DFT results

DFT-r2SCAN run on Ni substituting for Ru at the coincidence interface of RuAl(110) with Ti-terminated TiN(111), one solute atom per 1.64 nm², matched at 13:21 surface cells, rotated by 11.3°, TiN strained by 1.7% and -1.2% (remark: not checked against measurements; an idealized interface, with no sites tried inside the TiN) finished: segregation energy from a substitutional site in bulk RuAl (negative if bound) (most stable site) = -0.02 eV
DFT-PBEsol run on P substituting for Al at the coincidence interface of RuAl(110) with Ta-terminated WC-type TaN(0001), Γ = 1/1.51 atoms/nm², 6:10 interface supercell, twisted by 24.7°, TaN lattice strained 1.6% and -0.5% (remark: not checked against measurements; an idealized interface, with no sites tried inside the TaN) finished: segregation energy from a substitutional site in bulk RuAl (negative if bound) (most stable site) = -0.57 eV
DFT-PBEsol run on Mn substituting for Ru at the Σ7 (321)[-111] symmetric tilt grain boundary in CsCl-type RuAl, one solute atom per 1.00 nm² (remark: not checked against measurements) finished: segregation energy from a substitutional site in bulk RuAl (negative if bound) (most stable site) = -0.26 eV